When ZnTe (F-43m) (+1% biaxial strain in the (001) plane) is calculated with DFT (PBEsol) (remark: doubtful), the strain perpendicular to the (001) plane is -1.172 %.